First-principles data

TiRuZn [I4mm], neutral Ru vacancy, 27-atom host supercell by DFT-PBEsol -> calculated gap between the highest occupied and lowest unoccupied levels 0.000 eV
In2Ga3As4Sb [I-4m2], neutral Ga antisite on the In site, 30-atom host supercell by DFT-PBEsol -> calculated gap between the highest occupied and lowest unoccupied levels 0.000 eV
YCuO3 [Pnma], neutral native O interstitial, 40-atom host supercell by PBEsol+U -> calculated gap between the highest occupied and lowest unoccupied levels 0.070 eV
monoclinic zirconia, Ru dopant on a Zr site, doped with 25% ruthenium by BLYP -> calculated gap between the highest occupied and lowest unoccupied levels 0.000 eV
Pb4S3Se [Pmmm], neutral Pb interstitial, 32-atom cell by hybrid DFT (HSE06) (remark: doubtful: the k-mesh, or the interpolation on it, may be too coarse) -> calculated gap between the highest occupied and lowest unoccupied levels 0.051 eV
Mg2CdHg4Te7 [R3m], neutral Mg vacancy (site 2 of 2), 42-atom host supercell by DFT-PBEsol (remark: doubtful: it relaxed to a cell whose proportions differ from the given one's by over 8%) -> calculated gap between the highest occupied and lowest unoccupied levels 0.000 eV
BaMgAsH [P3m1], Ge dopant on an As site, 1-in-9 replacement by DSH -> calculated gap between the highest occupied and lowest unoccupied levels 1.366 eV, total spin magnetic moment of the cell 1 Bohr magnetons, largest local magnetic moment (spin contribution) 0.328 Bohr magnetons
germanium nitride [P31c], Zn dopant on a Ge site (site 1 of 2), 1-in-12 replacement by HISS -> calculated gap between the highest occupied and lowest unoccupied levels 2.209 eV, total spin magnetic moment of the cell 2 Bohr magnetons, largest local magnetic moment (spin contribution) 0.704 Bohr magnetons
Ca3TaN3 [Cmcm], neutral native Ta interstitial, 28-atom host supercell by DFT (LDA) -> calculated gap between the highest occupied and lowest unoccupied levels 0.000 eV
SnGe2C [P-6m2], neutral Ge vacancy (next to 1 C), 32-atom cell by hybrid DFT (HSE06) (remark: doubtful: the moment doesn't fit the electron count, so bands are partly filled on this k-mesh) -> calculated gap between the highest occupied and lowest unoccupied levels 0.000 eV, total spin magnetic moment of the cell 1 Bohr magnetons, largest local magnetic moment (spin contribution) 0.379 Bohr magnetons
vacancy-ordered double perovskite K2TiCl6 [Fm-3m], Sr substituting for K, 1 in 8 by DFT (r2SCAN) -> calculated gap between the highest occupied and lowest unoccupied levels 0.000 eV
TaNb2P3 [Cm], neutral P interstitial, 48-atom cell by DFT (LDA) -> calculated gap between the highest occupied and lowest unoccupied levels 0.000 eV